DFT results

PBEsol ΔSCF on r²SCAN+rVV10 geometries predicts that a surface Co atom (bonded to 9 Co, and to Cl of the adsorbate; 0.1 Å above the adsorbate-free surface's top heavy atom; one of 7 alike) beside the adsorbed product of the step MoOCl4 → MoOCl3* + Cl* on pristine cobalt (0001) substrate (adsorbed at a surface density of 1.19 × 10¹⁴ per cm²) (remark: its lab check passed, but had no case like this; the product may have lower forms; about the mean of a spin-split line) has a ΔEB(Co 2p3/2) relative to the substrate line of -0.21 eV.
RPBE ΔSCF on r²SCAN+rVV10 geometries gives a Co atom (bonded to 7 C, and to Si of the surface) of intact adsorbed CoCp(CO)2 on adsorbate-free (111) surface of CoSi2 with Si/Co/Si as its top three atomic layers (adsorbed at a surface density of 0.91 × 10¹⁴ per cm²) (remark: not checked against measurements; partly dissociated, with a bond stretched by over 18%; less sure for a transition metal in a compound) a core-level Co 2p3/2 binding-energy shift (relative to Co bonded to 7 C in gaseous CoCp(CO)2, after adding the adsorbate-free surface's work function) of -1.69 eV.